scalar-relativistic MP2 run on isolated Os⁰–Pt⁰ atom pair, head-on impact, CM-frame energies, lowest electronic state obtained (remark: not checked against measurements; lacks spin-orbit coupling, which matters here; less sure, as one determinant describes the pair poorly) finished: turning-point distance for a collision energy of 1 eV = 1.818 Å
scalar-relativistic MP2 run on isolated Kr⁰–Pt⁰ atom pair, head-on impact, CM-frame energies, lowest electronic state obtained (remark: not checked against measurements) finished: turning-point distance for a collision energy of 300 eV = 0.945 Å, turning-point distance for a collision energy of 1000 eV = 0.701 Å, turning-point distance for a collision energy of 3000 eV = 0.514 Å
scalar-relativistic MP2 run on isolated V⁰–Rb⁰ atom pair, head-on impact, CM-frame energies, lowest electronic state obtained (remark: not checked against measurements) finished: turning-point distance for a collision energy of 10 eV = 1.623 Å, turning-point distance for a collision energy of 30 eV = 1.344 Å, turning-point distance for a collision energy of 100 eV = 1.054 Å, turning-point distance for a collision energy of 300 eV = 0.809 Å, turning-point distance for a collision energy of 1000 eV = 0.565 Å, turning-point distance for a collision energy of 3000 eV = 0.3898 Å
scalar-relativistic CCSD(T) run on an isolated pair of neutral As and Y atoms, lowest electronic state found, head-on collision, by centre-of-mass energy (remark: not checked against measurements) finished: turning-point distance for a collision energy of 1 eV = 1.937 Å, turning-point distance for a collision energy of 3 eV = 1.850 Å, turning-point distance for a collision energy of 10 eV = 1.658 Å, turning-point distance for a collision energy of 100 eV = 1.117 Å, turning-point distance for a collision energy of 300 eV = 0.852 Å, turning-point distance for a collision energy of 1000 eV = 0.618 Å
scalar-relativistic MP2 run on isolated Cu⁰–In⁰ atom pair, head-on impact, CM-frame energies, lowest electronic state obtained (remark: not checked against measurements) finished: turning-point distance for a collision energy of 1 eV = 1.864 Å, turning-point distance for a collision energy of 3 eV = 1.765 Å, turning-point distance for a collision energy of 10 eV = 1.580 Å, turning-point distance for a collision energy of 30 eV = 1.359 Å, turning-point distance for a collision energy of 300 eV = 0.862 Å
scalar-relativistic PBE0 run on isolated Ti⁰–Pb⁰ atom pair, head-on impact, CM-frame energies, lowest electronic state obtained (remark: not checked against measurements) finished: turning-point distance for a collision energy of 300 eV = 0.894 Å, turning-point distance for a collision energy of 1000 eV = 0.652 Å, turning-point distance for a collision energy of 3000 eV = 0.4637 Å
scalar-relativistic CCSD(T) run on isolated B⁰–Hg⁰ atom pair, head-on impact, CM-frame energies, lowest electronic state obtained (remark: not checked against measurements) finished: turning-point distance for a collision energy of 1000 eV = 0.4314 Å, turning-point distance for a collision energy of 3000 eV = 0.2817 Å
scalar-relativistic Hartree-Fock run on isolated P⁰–Nb⁰ atom pair, head-on impact, CM-frame energies, lowest electronic state obtained (remark: not checked against measurements) finished: turning-point distance for a collision energy of 1000 eV = 0.528 Å, turning-point distance for a collision energy of 3000 eV = 0.3553 Å
scalar-relativistic Hartree-Fock run on an isolated pair of neutral Cr and As atoms, lowest electronic state found, head-on collision, by centre-of-mass energy (remark: not checked against measurements) finished: turning-point distance for a collision energy of 1000 eV = 0.541 Å, turning-point distance for a collision energy of 3000 eV = 0.3814 Å
scalar-relativistic LDA run on isolated C⁰–W⁰ atom pair, head-on impact, CM-frame energies, lowest electronic state obtained (remark: not checked against measurements; lacks spin-orbit coupling, which matters here) finished: turning-point distance for a collision energy of 1 eV = 1.289 Å, turning-point distance for a collision energy of 3 eV = 1.256 Å, turning-point distance for a collision energy of 10 eV = 1.170 Å, turning-point distance for a collision energy of 30 eV = 1.031 Å, turning-point distance for a collision energy of 100 eV = 0.832 Å
scalar-relativistic Hartree-Fock run on isolated Sn⁰–I⁰ atom pair, head-on impact, CM-frame energies, lowest electronic state obtained (remark: not checked against measurements) finished: turning-point distance for a collision energy of 1000 eV = 0.743 Å, turning-point distance for a collision energy of 3000 eV = 0.533 Å
scalar-relativistic CCSD(T) run on isolated Cl⁰–Xe⁰ atom pair, head-on impact, CM-frame energies, lowest electronic state obtained (remark: not checked against measurements) finished: turning-point distance for a collision energy of 1000 eV = 0.595 Å
scalar-relativistic MP2 run on isolated Ru⁰–Ag⁰ atom pair, head-on impact, CM-frame energies, lowest electronic state obtained (remark: not checked against measurements) finished: turning-point distance for a collision energy of 1 eV = 1.997 Å, turning-point distance for a collision energy of 3 eV = 1.884 Å, turning-point distance for a collision energy of 10 eV = 1.674 Å, turning-point distance for a collision energy of 30 eV = 1.431 Å, turning-point distance for a collision energy of 100 eV = 1.161 Å, turning-point distance for a collision energy of 300 eV = 0.923 Å
scalar-relativistic LDA run on isolated P⁰–V⁰ atom pair, head-on impact, CM-frame energies, lowest electronic state obtained (remark: not checked against measurements) finished: turning-point distance for a collision energy of 1 eV = 1.547 Å, turning-point distance for a collision energy of 3 eV = 1.490 Å, turning-point distance for a collision energy of 10 eV = 1.352 Å, turning-point distance for a collision energy of 30 eV = 1.145 Å, turning-point distance for a collision energy of 100 eV = 0.909 Å, turning-point distance for a collision energy of 300 eV = 0.684 Å
scalar-relativistic PBE0 run on isolated Sc⁰–Ru⁰ atom pair, head-on impact, CM-frame energies, lowest electronic state obtained (remark: not checked against measurements) finished: turning-point distance for a collision energy of 1 eV = 1.530 Å, turning-point distance for a collision energy of 3 eV = 1.481 Å, turning-point distance for a collision energy of 10 eV = 1.373 Å, turning-point distance for a collision energy of 30 eV = 1.218 Å, turning-point distance for a collision energy of 100 eV = 1.002 Å, turning-point distance for a collision energy of 300 eV = 0.799 Å
scalar-relativistic r2SCAN run on isolated Fe⁰–Hf⁰ atom pair, head-on impact, CM-frame energies, lowest electronic state obtained (remark: not checked against measurements) finished: turning-point distance for a collision energy of 300 eV = 0.833 Å, turning-point distance for a collision energy of 1000 eV = 0.632 Å, turning-point distance for a collision energy of 3000 eV = 0.4584 Å